First-principles data

Within PBEsol, Ga substituting for Si (site 3 of 3) in Si7Ge [P-42m] (under +2.4% of biaxial strain in the (001) plane, 1 in 28) is found to have a lattice constant a of 5.592 Å, a lattice constant c of 5.361 Å and a change in volume per atom of 0.123 %.
Within PBE, AgAu<sub>3</sub>In [#156] is found to have a lattice constant a of 4.614 Å, a lattice constant c of 5.736 Å, a density of 12.78 g/cm³, a mean distance to the nearest neighbour of 2.784 Å and a shortest distance between two atoms of 2.761 Å.
A nanosheet of Bi<sub>3</sub>SbTe<sub>6</sub> [#8] (1-layer-thick film) was studied in rVV10, where its ionization energy equals 5.3 eV.
Within optB88-vdW, a V<sub>Ni</sub><sup>0</sup> center (site 3 of 3) in Al<sub>5</sub>Ni<sub>3</sub> [#123] (32-atom simulation cell) is found to have a density of states within about 0.4 eV of the Fermi level of 0.314 states/eV per atom.